Task: estimate the r2SCAN result for a native O interstitial paired with H at an interstitial site in o-hafnium dioxide (Pca2_1) (charge -3, C1 symmetry, local vibrational mode: the 2nd highest of 4).
Answer: proportion of the vibrational mode's kinetic energy localised on the hydrogen of the defect 0.97

Q: What does r2SCAN give for C on As's site next to interstitial H in zinc-blende AlAs (F-43m) (charge -2, C2v symmetry, local vibrational mode: the 12th highest of 14, in a phonon gap)?
A: The fractional contribution to the mode's kinetic energy from the larger contributor of 2 aluminum atoms 1.79 Å from the defect's hydrogen is 0.20, the KE(Al)/KE(mode) for Al at 1.79 Å from defect H (lower ratio of 2 such atoms) is 0.19, the fractional contribution to the mode's kinetic energy from the larger contributor of 2 aluminum atoms 1.98 Å from the defect's carbon is 0.12, the proportion of the vibrational mode's kinetic energy localised on the carbon of the defect is 0.11 and the KE(Al)/KE(mode) for Al at 1.98 Å from defect C (lower ratio of 2 such atoms) is 0.11.

Q: What does r2SCAN give for a native N interstitial paired with P replacing N in wurtzite gallium mononitride (P6_3mc) (charge +1, C1 symmetry, local vibrational mode: the 6th highest of 6 found about its light atoms, in a phonon gap)?
A: The proportion of the vibrational mode's kinetic energy localised on the phosphorus of the defect is 0.50, the mode kinetic energy fraction on N at 1.74 Å from the defect's P is 0.07, the kinetic energy fraction of the mode localized on a Ga atom near the defect is 0.07, the kinetic energy fraction of the mode localized on a Ga neighbor at 2.67 Å from the defect P is 0.06, the kinetic energy fraction of the mode localized on a Ga neighbor at 2.53 Å from the defect P is 0.02 and the polar angle θ of the displacement relative to c (defect P) is 72 °.

Task: estimate the r2SCAN result for Al on Zr's site next to N on O's site in HfZrO4 (Pc) (polar orthorhombic phase, Hf and Zr in alternate (001) planes, charge +3, at a 3-fold site of O, C1 symmetry, local vibrational mode: the highest of 2).
Answer: proportion of the vibrational mode's kinetic energy localised on the nitrogen of the defect 0.59, mode kinetic energy fraction on O at 1.34 Å from the defect's N 0.26 and mode kinetic energy fraction on O at 1.36 Å from the defect's N 0.14

Task: estimate the r2SCAN result for Ti replacing Si paired with a Si-on-C antisite defect in 4H-carborundum (P6_3mc) (4H polytype, charge +3, Cs symmetry, local vibrational mode: the 6th highest of 6, mostly of atoms other than the defect's Si, in a phonon gap) (remark: the ground state's spin is unsure).
Answer: kinetic energy fraction of the mode localized on a C neighbor at 1.93 Å from the defect Si 0.27, kinetic energy fraction of the mode localized on a C neighbor at 1.87 Å from the defect Si 0.15, kinetic energy fraction of the mode localized on a C neighbor at 1.88 Å from the defect Si 0.10, kinetic energy fraction of the mode localized on a C atom near the defect 0.03, squared amplitude of the mode's normalized mass-weighted eigenvector on one Si atom 2.44 Å from the defect's Si 0.02 and squared amplitude of the mode's normalized mass-weighted eigenvector on one Si atom 2.40 Å from the defect's Si 0.02

Task: estimate the r2SCAN result for Ti replacing Hf paired with B replacing Si in hafnon (hafnium(IV) silicate) (charge -1, C2v symmetry, local vibrational mode: the 2nd highest of 4, in a phonon gap).
Answer: proportion of the vibrational mode's kinetic energy localised on the boron of the defect 0.48, fractional contribution to the mode's kinetic energy from the larger contributor of 2 oxygen atoms 1.52 Å from the defect's boron 0.08, KE(O)/KE(mode) for O at 1.52 Å from defect B (lower ratio of 2 such atoms) 0.08, fraction of the mode's kinetic energy on a nearby O atom (larger contribution of 2 such atoms) 0.07, fraction of the mode's kinetic energy on a nearby O atom (smaller contribution of 2 such atoms) 0.06 and fractional contribution to the mode's kinetic energy from the larger contributor of 2 oxygen atoms 1.48 Å from the defect's boron 0.02

Task: estimate the r2SCAN result for O replacing As paired with Be replacing Ga in zinc-blende gallium monoarsenide (charge 0, C3v symmetry, local vibrational mode: the highest of 3, 2-fold degenerate).
Answer: proportion of the vibrational mode's kinetic energy localised on the beryllium of the defect 0.93, KE(As)/KE(mode) for As at 2.21 Å from defect Be (maximum over 3 such atoms) 0.02, mode kinetic energy fraction on As at 2.21 Å from the defect Be atom (2nd highest value among 3 such neighbors) 0.02 and fraction of the mode's kinetic energy on an As atom 2.21 Å from the defect's Be (3rd largest fraction among 3 such atoms) 0.02

Q: What does r2SCAN give for C on Ge's site next to Si on Ge's site in diamond-cubic Ge (Fd-3m) (at the measured lattice, charge 0, C3v symmetry, local vibrational mode: the 3rd highest of 4, 2-fold degenerate)?
A: The proportion of the vibrational mode's kinetic energy localised on the silicon of the defect is 0.75, the squared amplitude of the normalized mass-weighted eigenvector on a Ge atom 2.47 Å from the defect Si, largest of 3 such values is 0.06, the kinetic energy fraction of the mode localized on the 2nd largest contributor of the 3 Ge neighbors at 2.47 Å from the defect Si is 0.06, the squared amplitude of the normalised mass-weighted eigenvector on a Ge atom 2.47 Å from the defect Si, 3rd largest of 3 such values is 0.06 and the proportion of the vibrational mode's kinetic energy localised on the carbon of the defect is 0.05.